| Crystal | Symmetry | Case | Functional | Remark | Result |
|---|---|---|---|---|---|
| TaMoS3Te | P2/m | substitutional In impurity at the Mo site, substitution level 1/4 | r2SCAN+rVV10 | - | ΔE_sub 3.07 eV |
| TiVAs | P4/nmm | - | DFT (PBEsol) | - | V/N 14.4 Å3/atom |
| W7Mo5 | Cmmm | neutral Mo-on-W antisite (site 2 of 3), supercell of 24 atoms, under molybdenum-rich conditions | PET-OMat-S (machine-learned potential) | - | formation energy E_f -0.01 eV |
| A15 V3Au | Pm-3n | substitutional Pt impurity at the Au site, substitution level 1/8 | DFT (PBEsol) | doubtful: the cells may be in different spin or electronic states, so their differences needn't come from the stated change | electronic DOS in a window of about ±0.4 eV centered on the Fermi energy 1.363 states/eV per atom; net spin magnetization integrated over the cell 3.322 μB |
| Mg2HgSe3 | Cc | substitutional Tl impurity at the Hg site, substitution level 1/6 | Hartree-Fock | - | largest atomic spin magnetic moment 0.277 μB |
| Sr2YSbO6 | P2_1/c | - | HSE06 hybrid DFT | - | computed E_gap 5.85 eV |
| BaSr2Sc2O6 | I4/mmm | substitutional Bi impurity at the Sr site, substitution level 1/6 | optPBE-vdW | doubtful: it includes the strain energy of another functional's geometry | ΔE_sub 5.31 eV |
| TlAsS2 | P-1 | sheet, 1 layer | r2SCAN+rVV10 | - | electron effective mass 1.55 m₀ |